crystal, space group, observed, method, remark, result
triclinic Fe2ScSbS5, "P-1, #2", -, r2SCAN+rVV10, -, largest atomic moment 3.23 μB; magnetisation 0.01 T; lead of parallel spins over the best other order -268 meV per magnetic atom
trigonal SnNbSe4, "P3m1, #156", -, r2SCAN+rVV10, the magnetic order is undecided, largest atomic moment 0.61 μB; magnetisation 0.07 T; size of the spin polarisation at Fermi level 70 %; lead of parallel spins over the best other order 0.0 meV per magnetic atom
monoclinic Ni6FeO7, "C2/c, #15", -, r2SCAN+U, -, largest atomic moment 3.42 μB; magnetisation 0.00 T; lead of parallel spins over the best other order -96 meV per magnetic atom
rhombohedral CdCoS2, "R3m, #160", -, HSE06, -, largest atomic moment 2.56 μB; magnetisation 0.00 T; lead of parallel spins over the best other order -39 meV per magnetic atom
SrMnGeO5, P43, -, r2SCAN+U, the magnetic order is undecided, largest atomic moment 2.60 μB; magnetisation 0.34 T; lead of parallel spins over the best other order 0.0 meV per magnetic atom
Mn2InTiTe5, Cmcm, -, r2SCAN+rVV10, -, largest atomic moment 4.33 μB; magnetisation 0.49 T; size of the spin polarisation at Fermi level 75 %; lead of parallel spins over the best other order 10 meV per magnetic atom
orthorhombic Pt2TiSiS6, "Cmcm, #63", -, r2SCAN+rVV10, the magnetic order is undecided, largest atomic moment 0.24 μB; magnetisation 0.00 T; size of the spin polarisation at Fermi level 0.00 %; lead of parallel spins over the best other order -1 meV per magnetic atom
AuCrTiMoO6, Pmn21, -, r2SCAN+U, the magnetic order is undecided, largest atomic moment 2.33 μB; magnetisation 0.35 T; size of the spin polarisation at Fermi level 3 %; lead of parallel spins over the best other order 0.0 meV per magnetic atom
hexagonal DyCo4B, "P6/mmm, #191", saturation moment per atom 0.983 μB, r2SCAN, 4f moments left out; the magnetic order is undecided, largest atomic moment 1.97 μB; magnetisation 0.77 T; size of the spin polarisation at Fermi level 51 %; lead of parallel spins over the best other order 1 meV per magnetic atom
trigonal Cr2O3, "P321, #150", "Cr2O3 (corundum, R-3c): ordered moment 2.76 μB (for Cr, extrapolated to 0 K)", r2SCAN+U, -, largest atomic moment 2.45 μB; magnetisation 0.00 T; lead of parallel spins over the best other order -86 meV per magnetic atom
BaCa2MnPHF4, R3m, -, r2SCAN, -, largest atomic moment 3.22 μB; magnetisation 0.00 T; lead of parallel spins over the best other order -226 meV per magnetic atom
trigonal ScCr2As2, "P-3m1, #164", -, r2SCAN+rVV10, -, largest atomic moment 3.28 μB; magnetisation 0.00 T; size of the spin polarisation at Fermi level 0.00 %; lead of parallel spins over the best other order -257 meV per magnetic atom